{"formula": "atomic boron adsorbed on the Si–Ti-terminated (210) surface of TiSi", "case": "axes b < c < a, 1.0 B atoms/nm², most stable site", "xc": "rev-vdW-DF2", "lowest of the three B normal-mode frequencies in a rigid host [cm^-1]": 442, "middle of the three vibrational frequencies of B (host atoms fixed) [cm^-1]": 523, "highest of the three vibrational frequencies of B (host atoms fixed) [cm^-1]": 559}
{"formula": "saddle point for B diffusing into the Si-terminated tetragonal WSi2(112) surface", "case": "boron coverage 1.2 nm⁻², connecting the most favorable sites on the surface and at most 2.15 Å beneath it", "xc": "rev-vdW-DF2", "lower of the two B vibrational frequencies perpendicular to the path (host atoms fixed) [cm^-1]": 187, "upper transverse-mode frequency of boron in the rigid-lattice approximation [cm^-1]": 661}
{"formula": "interstitial B atom beneath the Rh(110) surface", "case": "most stable subsurface site within 2.15 Å of the surface, 1.6 B per nm²", "xc": "rev-vdW-DF2", "remark": "a host atom moved far off its site", "lowest of the three B normal-mode frequencies in a rigid host [cm^-1]": 265, "middle of the three vibrational frequencies of B (host atoms fixed) [cm^-1]": 346, "highest of the three vibrational frequencies of B (host atoms fixed) [cm^-1]": 670}
{"formula": "the transition state for diffusion of B into the ferromagnetic Ni(100) surface", "case": "1.8 B atoms/nm², between its most stable site on the surface and that up to 2.15 Å deep", "xc": "rev-vdW-DF2", "lower of the two B vibrational frequencies perpendicular to the path (host atoms fixed) [cm^-1]": 511, "upper transverse-mode frequency of boron in the rigid-lattice approximation [cm^-1]": 697}
{"formula": "subsurface interstitial B under the N-terminated ε-TaN(10-11) surface", "case": "1.2 B atoms/nm², most stable site 2.15 to 4.3 Å deep", "xc": "rev-vdW-DF2", "lowest of the three B normal-mode frequencies in a rigid host [cm^-1]": 427, "middle of the three vibrational frequencies of B (host atoms fixed) [cm^-1]": 850, "highest of the three vibrational frequencies of B (host atoms fixed) [cm^-1]": 865}